Calculated properties

At the optB88-vdW//rev-vdW-DF2 level, the reaction Rh(C2H4)2(Cp)* → Rh(cyclo[CCHCHCHCH])(C2H4)2* + H* on Rh(211) precovered with 1.7 (Cp) per nm² (1.78 nm² surface supercell) (remark: the same calculation in rev-vdW-DF2 missed its lab check on clean surfaces' barriers; the layer rearranges into a higher form than its reference, and a lower one may exist; the search may have missed a lower arrangement of the layer; the clean surface was searched harder than the layer; the clean surface's value is doubtful) shows an energy of the transition state less that on the clean surface, both relative to the gas of 0.73 eV.